Simulation summary

| Formula | Symmetry | Theory | Result |
|---|---|---|---|
| cubic Cs₂ZrW₃O₁₂ | P4₃32 | DFT (r2SCAN) | density 6.41 g/cm3; energy relative to competing phases 6 meV per atom; cohesion energy 6.24 eV/atom |
| tetragonal Fe₃Pd | P4/mmm | DFT (r2SCAN) | density 8.89 g/cm3; energy relative to competing phases 7 meV per atom; cohesion energy 4.59 eV/atom; total DOS at the Fermi energy 0.46 per eV per atom |